Within rev-vdW-DF2, Au substituting for Ge in chalcopyrite ZnGeP2 [I-42d] (1 in 8) (remark: doubtful: it includes the strain energy of another functional's geometry) is found to have a substitution energy of 1.74 eV. Within r2SCAN+D3(BJ), $\mathrm{Sc_{Zr}}$ in Zr$_{2}$Sn$_{2}$PtS$_{10}$ [P$\bar{3}$m1, #164] (1 of 6 replaced) is found to have a substitution energy of 0.55 eV. Within PET-OMat-S (machine-learned potential), $\mathrm{W_{Mo}}$ in V$_{2}$Mo$_{2}$Al$_{3}$ [R$\bar{3}$m, #166] (1 of 8 replaced) is found to have a substitution energy of 0.29 eV. Within r2SCAN+rVV10, Li substituting for Fe in bcc Fe [Im-3m] (1 in 32) is found to have a substitution energy of 1.10 eV. Within DFT-LDA, Zn substituting for Al in Sc2InAlN4 [Cmmm] (1 in 6) (remark: doubtful: it includes the strain energy of another functional's geometry) is found to have a substitution energy of 3.47 eV. $\mathrm{Al_{Cd}}$ in Rb$_{2}$CaCdF$_{6}$ [Fm$\bar{3}$m, #225] (1 of 4 replaced) was studied in r²SCAN (remark: doubtful), where its substitution energy equals -1.56 eV. $\mathrm{Sb_{Si}}$ (site 3 of 5) in ordered Ge$_{0.375}$Si$_{0.625}$ [P2/m, #10] (1 of 20 replaced) was studied in DFT-LDA, where its substitution energy equals 0.86 eV. Within SevenNet-0 (machine-learned potential), Pb substituting for Bi in Y3Sc3RuBi2 [P31m] (1 in 6) is found to have a substitution energy of 0.26 eV. Within HSE06+D3(BJ), $\mathrm{P_{S}}$ (site 4 of 6) in ZrSn$_{4}$S$_{6}$Se$_{4}$ [P3m1, #156] (1 of 18 replaced) is found to have a substitution energy of 2.42 eV. Within TM, $\mathrm{Pt_{Co}}$ in CoSn$_{2}$ [I4/mcm, #140] (1 of 8 replaced) (remark: doubtful: it includes the strain energy of another functional's geometry) is found to have a substitution energy of -0.57 eV. Within r²SCAN, $\mathrm{Gd_{Ti}}$ (12-fold site) in Ti$_{5}$Se$_{4}$ [I4/m, #87] (1 of 15 replaced) (remark: doubtful: it includes the strain energy of another functional's geometry) is found to have a substitution energy of 1.69 eV. Within r²SCAN, $\mathrm{Ga_{Bi}}$ (site 1 of 2) in rhombohedral BaBiO$_{3}$ [R$\bar{3}$, #148] (1 of 6 replaced) is found to have a substitution energy of -1.39 eV. $\mathrm{Si_{C}}$ in KC [I4$_{1}$/acd, #142] (1 of 16 replaced) was studied in PET-OMat-S (machine-learned potential), where its substitution energy equals 1.47 eV. Within r²SCAN, Ta substituting for Ge in Ni2GeO4 [Fd-3m] (1 in 4) is found to have a substitution energy of -2.10 eV. $\mathrm{Te_{Se}}$ in Cs$_{2}$NbSeCl$_{5}$ [I4mm, #107] (1 of 4 replaced) was studied in PET-OMat-S (machine-learned potential), where its substitution energy equals 0.78 eV. Within GGA-PBEsol, $\mathrm{Au_{Pd}}$ in SrMg$_{4}$Pd$_{2}$ [P4$_{2}$/mnm, #136] (1 of 8 replaced) is found to have a substitution energy of -0.19 eV. Se substituting for Cl (3-fold site) in CsBeCl3 [C2/m] (1 in 18) was studied in HSE, where its substitution energy equals 2.66 eV. Cl substituting for S (site 5 of 6) in Zn7S6Te [P1] (1 in 12) was studied in WC (remark: doubtful: it includes the strain energy of another functional's geometry), where its substitution energy equals 1.76 eV. $\mathrm{Mg_{Ni}}$ in ZrNi$_{2}$Si$_{2}$ [I4/mmm, #139] (1 of 10 replaced) was studied in optB88-vdW (remark: doubtful: it includes the strain energy of another functional's geometry), where its substitution energy equals 1.51 eV. $\mathrm{As_{Se}}$ (next to 2 Pb and 4 Sn) in PbSnSe$_{2}$ [P$\bar{1}$, #2] (1 of 12 replaced) was studied in WC (remark: doubtful: it includes the strain energy of another functional's geometry), where its substitution energy equals 1.12 eV. $\mathrm{Te_{S}}$ (site 1 of 3) in orpiment (As$_{2}$S$_{3}$) (1 of 24 replaced) was studied in r2SCAN+D3(BJ), where its substitution energy equals 0.47 eV. $\mathrm{Hf_{Ca}}$ in CaWO$_{4}$ [C2/c, #15] (1 of 4 replaced) was studied in GGA-PBEsol (remark: doubtful: it relaxed to a cell whose proportions differ from the given one's by over 8%), where its substitution energy equals 1.94 eV. $\mathrm{Au_{Zn}}$ (11-fold site) in LaPt$_{4}$Zn$_{6}$ [P$\bar{6}$m2, #187] (1 of 18 replaced) was studied in HSE (remark: doubtful: it includes the strain energy of another functional's geometry), where its substitution energy equals 0.77 eV. Within GGA-PBEsol, $\mathrm{Pb_{Nb}}$ in NbRh [P4/mmm, #123] (1 of 16 replaced) (remark: doubtful) is found to have a substitution energy of 0.98 eV. Within HSE, $\mathrm{P_{Ge}}$ (site 1 of 8) in SnGe$_{8}$Si$_{3}$ [P3m1, #156] (1 of 32 replaced) (remark: doubtful: it includes the strain energy of another functional's geometry) is found to have a substitution energy of 0.56 eV. Pt substituting for Cu in Cu2HgGeSSe3 [Cm] (1 in 8) was studied in MACE-MPA-0 (machine-learned potential), where its substitution energy equals 0.92 eV. Within BEEF-vdW, $\mathrm{Zn_{Al}}$ in LaYAl$_{2}$ [Fm$\bar{3}$m, #225] (1 of 16 replaced) is found to have a substitution energy of 0.02 eV. Within r²SCAN, Li substituting for Ag in LaRhAgGa2 [Cmme] (1 in 6) is found to have a substitution energy of 0.06 eV. Within r²SCAN, $\mathrm{Zn_{Al}}$ in Sr$_{3}$Ga$_{2}$Al$_{2}$ [C2/m, #12] (1 of 8 replaced) is found to have a substitution energy of 0.18 eV. Cu substituting for Pt in La3IrPt [C2/m] (1 in 6) was studied in rev-vdW-DF2 (remark: doubtful: it includes the strain energy of another functional's geometry), where its substitution energy equals 2.03 eV. $\mathrm{Sb_{P}}$ in Cu$_{3}$PSe$_{4}$ [I$\bar{4}$2m, #121] (1 of 5 replaced) was studied in GGA-PBEsol, where its substitution energy equals 0.01 eV. $\mathrm{Au_{Zn}}$ in Ti$_{2}$CoZn [P4/mmm, #123] (1 of 8 replaced) was studied in PET-OMat-S (machine-learned potential), where its substitution energy equals -0.29 eV.